Calculated properties

Crystal	Case	Functional	Remark	Result
vapor-phase ligand metathesis of GaH(C<sub>2</sub>H<sub>5</sub>)<sub>2</sub> with AlH<sub>3</sub> giving GaH<sub>2</sub>(C<sub>2</sub>H<sub>5</sub>) and AlH<sub>2</sub>(C<sub>2</sub>H<sub>5</sub>)	-	PBE0-D3(BJ)//ωB97X-D3(BJ)	not checked against measurements	ΔH<sub>rxn</sub> at 298 K -9.5 kJ mol⁻¹
the gas-phase ligand exchange NiH(tmeda)Cl + AlH3 → NiH2(tmeda) + AlH2Cl	tmeda: tetramethylethylenediamine	ωB97M-V//ωB97X-D3(BJ)	not checked against measurements; a ground state's spin is unsure	ΔH<sub>rxn</sub> at 298 K -15.1 kJ mol⁻¹; Gibbs free energy of reaction at 100 °C and 1 bar -13.0 kJ mol⁻¹; Gibbs free energy of reaction at 200 °C and 1 bar -12.7 kJ mol⁻¹; Gibbs free energy of reaction at 300 °C and 1 bar -12.5 kJ mol⁻¹; Gibbs free energy of reaction at 400 °C and 1 bar -12.2 kJ mol⁻¹
the gas-phase protolysis CuI + CH3CH(CH3)OH → Cu(CH3CH(CH3)O) + HI	-	r2SCAN-D4//ωB97X-D3(BJ)	the same calculation in ωB97M-V missed its lab check on transition metals' reaction enthalpies	ΔH<sub>rxn</sub> at 298 K 145.0 kJ mol⁻¹
vapor-phase ligand metathesis of Nb(CH<sub>3</sub>)<sub>3</sub>Cl<sub>2</sub> with Zn(C<sub>2</sub>H<sub>5</sub>)<sub>2</sub> giving Nb(C<sub>2</sub>H<sub>5</sub>)(CH<sub>3</sub>)<sub>2</sub>Cl<sub>2</sub> and Zn(C<sub>2</sub>H<sub>5</sub>)(CH<sub>3</sub>)	-	r2SCAN-D4//ωB97X-D3(BJ)	not checked against measurements	ΔH<sub>rxn</sub> at 298 K -16.0 kJ mol⁻¹
the gas-phase protolysis AlH(CH3)2 + (CH3)3CNH2 → Al((CH3)3CNH)(CH3)2 + H2	-	r2SCAN-D4//ωB97X-D3(BJ)	-	ΔH<sub>rxn</sub> at 298 K -90.6 kJ mol⁻¹
vapor-phase ligand metathesis of SiH(CH<sub>2</sub>CH<sub>3</sub>)(CH<sub>3</sub>)<sub>2</sub> with Zn(C<sub>2</sub>H<sub>5</sub>)<sub>2</sub> giving SiH(CH<sub>2</sub>CH<sub>3</sub>)<sub>2</sub>(CH<sub>3</sub>) and Zn(C<sub>2</sub>H<sub>5</sub>)(CH<sub>3</sub>)	-	r2SCAN-D4//ωB97X-D3(BJ)	not checked against measurements	ΔH<sub>rxn</sub> at 298 K -8.5 kJ mol⁻¹
reaction of RuH<sub>2</sub>F<sub>3</sub> with H<sub>2</sub> to form RuH<sub>3</sub>F<sub>2</sub> and HF in the gas phase	-	r2SCAN-D4//ωB97X-D3(BJ)	the same calculation in ωB97M-V missed its lab check on transition metals' reaction enthalpies; a species has a lower, rearranged form; a species is a high-lying doublet, not what would really form	ΔH<sub>rxn</sub> at 298 K -104.1 kJ mol⁻¹
the gas-phase protolysis MoOF4 + H2O2 → MoO(OOH)F3 + HF	-	PBE0-D3(BJ)//ωB97X-D3(BJ)	the same calculation in ωB97M-V missed its lab check on transition metals' reaction enthalpies	ΔH<sub>rxn</sub> at 298 K 6.2 kJ mol⁻¹
reaction of SiCl<sub>3</sub>OH with H<sub>2</sub>O to form SiCl<sub>2</sub>(OH)<sub>2</sub> and HCl in the gas phase	-	PW6B95-D3(BJ)//ωB97X-D3(BJ)	-	ΔH<sub>rxn</sub> at 298 K -20.2 kJ mol⁻¹
Al(CH<sub>3</sub>CH(CH<sub>3</sub>)O)(CH<sub>3</sub>)Cl(g) + HCl(g) → Al(CH<sub>3</sub>CH(CH<sub>3</sub>)O)Cl<sub>2</sub>(g) + CH<sub>4</sub>(g)	-	r2SCAN-D4//ωB97X-D3(BJ)	-	ΔH<sub>rxn</sub> at 298 K -147.9 kJ mol⁻¹
reaction of Pt(NH<sub>2</sub>)<sub>2</sub>F<sub>4</sub> with NH<sub>3</sub> to form Pt(NH<sub>2</sub>)<sub>3</sub>F<sub>3</sub> and HF in the gas phase	-	PBE0-D3(BJ)//ωB97X-D3(BJ)	the same calculation in ωB97M-V missed its lab check on transition metals' reaction enthalpies; spin-contaminated; a species has a lower, rearranged form	ΔH<sub>rxn</sub> at 298 K -50.8 kJ mol⁻¹
gas-phase ligand-exchange reaction WBr5 + SiH3N(CH3)2 → W(N(CH3)2)Br4 + SiH3Br	-	PW6B95-D3(BJ)//ωB97X-D3(BJ)	not checked against measurements; strong spin-orbit coupling is left out	ΔH<sub>rxn</sub> at 298 K -64.3 kJ mol⁻¹